Computed values

wurtzite ZnO in P6₃mc, No. 186, molybdenum dopant on a zinc site (MoZn), charge +2, spin 1, about C3v symmetry, nucleus: Zn with 4 O at 1.93 to 2.05 Å, 3.36 Å from the atom with the most spin, mean of 6 alike / HSE06 hybrid DFT / zinc-67 nuclear quadrupole coupling constant (NQCC): 20.0 MHz / electric field gradient asymmetry parameter: 0.18 / atomic spin population (Voronoi partitioning): 0.002 electrons / PAW-sphere s spin population of the atom: 0.001 electrons / site-projected net spin of p character (PAW sphere): 0.001 electrons
InGaZnO4 in P2/m, N on O's site next to N on O's site, Ga and Zn ordered in rows, charge +2, spin 1, on the O site with 2 Ga and 2 Zn at a mean 1.99 Å and the O site with 3 In and 1 Zn at a mean 2.12 Å, about C1 symmetry, nucleus: Zn with 3 O at 1.89 to 2.02 Å and 2 N at 2.01 to 2.19 Å, 2.01 Å from the atom with the most spin / DD-PBE0 on HSE06 geometries (remark: the ground state is unsure) / zinc-67 nuclear quadrupole coupling constant (NQCC): -29.5 MHz / atomic spin population (Voronoi partitioning): 0.037 electrons